First-principles data

Q: What does r2SCAN meta-GGA give for K₄ZnF₆ in R3̄c, rhombohedral?
A: The average Bader charge of K is 0.88 e, the average Bader charge of Zn is 1.47 e and the average Bader charge of F is -0.83 e.